Calculated properties

Q: What does rev-vdW-DF2 give for Mo(100) with subsurface interstitial F (F coverage of 1.3 atoms/nm², most favorable site at most 2.15 Å beneath the surface)?
A: The maximum atomic displacement d_max in the host is 0.96 Å and the elastic energy of the host crystal is 2.29 eV.

Task: estimate the rev-vdW-DF2 result for the TS geometry for migration of atomic phosphorus into the IrSi(011) surface terminated by Si (cell axes b < a < c, 1.3 P per nm², linking the favoured site ≤ 2.15 Å deep and the favoured site 2.15–4.3 Å deep) (remark: a whole plane shifted sideways, so it may depend on the slab's size; the saddle leads to a state with a displaced host atom).
Answer: maximum atomic displacement d_max in the host 1.81 Å and elastic energy of the host crystal 4.46 eV